Computed values

Pd3CuZn5 (space group C2/m) / r2SCAN meta-GGA / ρ 9.57 g/cm³ / decomposition energy ΔEd (compound minus competing phases) 23 meV atom⁻¹ / E_coh 3.03 eV atom⁻¹ / electronic density of states at the Fermi level N(EF) 0.37 per eV per atom
ScAu4 (space group I4/m) / r2SCAN meta-GGA / incompressibility 144 GPa